Simulation summary

1. 3C-SiC, nitrogen interstitial, spin state with total moment 1 μB for defect charge +2 and 0 μB for defect charge +1: HSE06 hybrid DFT (remark: the spin is unsure; such values missed their lab check) emission width at 0 K (electron capture at charge +2) 0.44 eV
2. monoclinic HfO2 (P21/c), Ti on Hf's site next to a vacancy of O, on the O site with 3 Hf neighbours at a mean 2.08 Å, net spin 2 μB at charge 0 and 1 μB at charge -1, in a metastable form at charge -1: DD-r2SCAN (remark: such values missed their lab check) emission width at 0 K (electron capture at charge 0) 0.44 eV
3. GaN, complex of a native nitrogen interstitial and an iron dopant on a gallium site, spin state with total moment 4 μB for defect charge +2 and 3 μB for defect charge +1: HSE06 hybrid DFT (remark: may be a broken-symmetry spin state; such values missed their lab check) emission width at 0 K (electron capture at charge +2) 0.48 eV
4. beta-Si$_3$N$_4$, technetium dopant on a silicon site, μ$_{tot}$(q = -3) = 0 μB, μ$_{tot}$(q = -4) = 1 μB, q = -4 in a metastable atomic configuration: HSE06 hybrid DFT (remark: one charge is never the lowest (negative U); an unsure charge correction; such values missed their lab check) emission width at 0 K (hole capture at charge -4) 0.53 eV